{"compound": "adsorbed niobium cluster of 5 atoms on the clean Ti-terminated TiN(111) surface", "system": "lowest form found, unreacted with the surface", "method": "r2SCAN+rVV10", "remark": "this method missed its lab check; the slab's magnetism may be an artefact", "energy per atom above the bulk-metal reference [eV]": 0.75, "per-atom atomisation energy of the adsorbed cluster into gas-phase atoms, leaving the clean slab [eV]": 6.01, "reaction energy for dissociation into adsorbed fragments of 3 and 2 atoms [eV]": 0.99}